Within r2SCAN+rVV10, orthorhombic TbSb$_2$ in Cmce, orthorhombic is found to have a compression modulus of 67 GPa. tetragonal Pt$_4$YCaSi$_4$ in P4mm, tetragonal was studied in DFT (r2SCAN), where its compression modulus equals 152 GPa. triclinic Mn$_3$O$_4$F$_2$ in P$\bar{1}$, triclinic was studied in r2SCAN+U, where its compression modulus equals 175 GPa. trigonal Al$_2$Ni$_3$Ti in P$\bar{3}$m1, trigonal was studied in DFT (r2SCAN), where its compression modulus equals 179 GPa. Within DFT (r2SCAN), TlH2PO4 in P21/c is found to have a compression modulus of 28 GPa. Within DFT (r2SCAN), tetragonal VTa$_5$Sb$_2$ in P$\bar{4}$m2, tetragonal is found to have a compression modulus of 196 GPa. Within r2SCAN+rVV10, monoclinic SnY$_2$Te$_4$ in C2/m, monoclinic is found to have a compression modulus of 35 GPa. Within DFT (r2SCAN), cubic ZnPd$_7$ in Fm$\bar{3}$m, cubic is found to have a compression modulus of 179 GPa. Within DFT (r2SCAN), orthorhombic Sn$_2$PdBa in Cmcm, orthorhombic is found to have a compression modulus of 58 GPa. cubic Ru$_3$ThC in Pm$\bar{3}$m, cubic was studied in DFT (r2SCAN), where its compression modulus equals 236 GPa. Within DFT (r2SCAN), orthorhombic PtRuCoTa in Pmmm, orthorhombic is found to have a compression modulus of 256 GPa. hexagonal Cu$_4$ScLa in P6/mmm, hexagonal was studied in DFT (r2SCAN), where its compression modulus equals 86 GPa. Within DFT (r2SCAN), monoclinic LiAcC$_2$O$_6$ in C2/c, monoclinic is found to have a compression modulus of 91 GPa. monoclinic Ba$_2$CuP$_2$O$_8$ in C2/m, monoclinic was studied in DFT (r2SCAN), where its compression modulus equals 68 GPa. monoclinic AgIr$_4$La$_8$ in C2/m, monoclinic was studied in DFT (r2SCAN), where its compression modulus equals 43 GPa. Zr8Pd3Ag in P4/mmm was studied in DFT (r2SCAN), where its compression modulus equals 124 GPa. Within r2SCAN+rVV10, triclinic Nb$_2$AgF$_{12}$ in P$\bar{1}$, triclinic is found to have a compression modulus of 21 GPa. BiTa2O6F in Imma was studied in DFT (r2SCAN), where its compression modulus equals 145 GPa. Within DFT (r2SCAN), monoclinic V$_2$PdS$_5$ in C2/m, monoclinic is found to have a compression modulus of 55 GPa. orthorhombic Mg$_3$Cs$_2$SiAs$_4$ in C222, orthorhombic was studied in r2SCAN+rVV10, where its compression modulus equals 28 GPa. monoclinic Mg$_2$SrBa$_3$Si$_4$O$_{14}$ in Cm, monoclinic was studied in DFT (r2SCAN), where its compression modulus equals 91 GPa. Within DFT (r2SCAN), rhombohedral Al$_5$Cr in R$\bar{3}$c, rhombohedral is found to have a compression modulus of 82 GPa. monoclinic Ga$_3$ZnY$_3$ in C2/m, monoclinic was studied in DFT (r2SCAN), where its compression modulus equals 76 GPa. Within r2SCAN+rVV10, cubic ordered ZnTe$_{0.75}$Se$_{0.25}$ in P$\bar{4}$3m, cubic is found to have a compression modulus of 55 GPa.